Calculated properties

* (010)-oriented monoclinic GaInS2Se surface [Cm], 5.7 Å thick layer: DFT (r2SCAN) ionization energy 6.15 eV
* (010)-oriented orthorhombic Ca2O4V surface [Pbam], 4.6 Å thick layer: r²SCAN+D3(BJ)-ATM ionization energy 2.83 eV
* AgAlO2 [P63/mmc], (10-10) surface, 12.5 Å film: hybrid DFT (HSE06) ionization energy 5.87 eV
* (010)-oriented monoclinic AsGaInN surface [Cm], 7.4 Å thick layer: hybrid DFT (HSE06) ionization energy 4.84 eV
* (11-20)-oriented rhombohedral BiKSSe surface [R3m], 4.2 Å thick layer: hybrid DFT (HSE06) ionization energy 4.95 eV
* In3Al2N2P3 [R3m], (11-20) surface, 3.8 Å film: optB88-vdW ionization energy 5.65 eV
* (100)-oriented orthorhombic Cd4HgSeTe4 surface [Imm2], 9.1 Å thick layer: DFT (PBEsol) ionization energy 5.29 eV
* (010)-oriented orthorhombic Ca2MnO4 surface [Pbam], 9.2 Å thick layer: DFT (PBEsol) ionization energy 4.04 eV